Calculated properties

When an O atom (bonded to 2 In and 2 Zn; 3.85 Å from the defect) at an O vacancy holding two H (charge 0; as two H on metals; the missing O was bonded to 1 In and 3 Zn; nearest metals Zn at 1.8 Å, In at 2.1 Å, Zn at 2.1 Å, Zn at 2.6 Å and Zn at 3.5 Å) in amorphous In-Ga-Zn oxide (In:Ga:Zn = 1:1:2) is calculated with HSE06 on r²SCAN geometries (remark: such values missed their lab check; a learned potential made the glass), the quadrupole coupling C_Q of ¹⁷O is -2.33 MHz.
We ran scalar-relativistic Hartree-Fock on the isolated neutral Sc–La diatomic system (lowest-lying state found, unrestricted orbitals) (remark: unlike r2SCAN's) and found that its net number of unpaired spins (0.45 Å apart) is 2, its net number of unpaired spins (1.2 Å apart) is 6, its net number of unpaired spins (1.3 Å apart) is 6 and its net number of unpaired spins (2.2 Å apart) is 6.
We ran ωB97M-V//ωB97X-D3(BJ) on the gas-phase dissociation Nb(NtBu)H → Nb(NtBu) + H (remark: not checked against measurements) and found that its bond dissociation energy at 0 K is 2.89 eV.
We ran PBEsol on r²SCAN+rVV10 geometries on a free-standing HfO2 slab (parent phase: antipolar orthorhombic Pbca, orientation: (100), cation layers: 6) (bare slab, Miller indices for a 10.0 × 5.2 × 5.0 Å cell) (remark: not checked against measurements) and found that its surface energy (mean of both faces) is 1.95 J/m², its energy relative to the bulk monoclinic (P21/c) phase is 575.3 meV per cation, its energy of the crystal that it was cut from relative to the bulk monoclinic (P21/c) phase is 42.3 meV per cation and its magnitude of the difference between its faces' vacuum levels is 0.00 eV.
We ran r²SCAN on ruthenium at the titanium position (RuTi) in Ti2AlN [No. 194] (remark: not checked against measurements) and found that its solution energy (against bulk Ru and bulk Ti) is 2.17 eV.
We ran rev-vdW-DF2//r²SCAN+rVV10 on tetrakis(dimethylamido)hafnium adsorbed on a full inhibitor layer of (dimethylamino)trimethylsilane (bound by SiMe3(NMe2) → SiC5H14N* + ½ H2; 2.0 per nm²) on bare cobalt(0001) (1.47 nm² surface unit cell) (remark: not checked against measurements) and found that its molecular adsorption energy (negative if bound) is -0.72 eV.
When the decomposition of adsorbed Ta(NH)I2 to adsorbed TaNI2 and adsorbed H on the nitrogen-terminated (10-11) face of ε-TaN is calculated with r²SCAN+rVV10//rev-vdW-DF2 (remark: the same calculation in rev-vdW-DF2 missed its lab check), the activation barrier from the adsorbed reactant is 1.08 eV.
We ran r²SCAN on a Ga atom (bonded to 4 O; 3.61 Å from the defect) at interstitial H (charge +1; as a hydroxyl; nearest metals Zn at 2.4 Å, Zn at 2.5 Å, In at 2.6 Å, Ga at 2.9 Å and In at 3.0 Å) in InGaZnO4 (amorphous, quench rate = 3 K/ps) (remark: not checked against measurements; a learned potential made the glass; includes a lasting rearrangement of the glass; without the cell's charged background, about 0.2 eV higher per unit of positive charge; with the core hole its sign may differ) and found that its initial-state Ga 1s binding-energy shift (relative to its element's mean in the defect-free film) is 0.00 eV and its initial-state Ga 1s binding-energy shift (relative to the same atom without the defect) is 0.13 eV.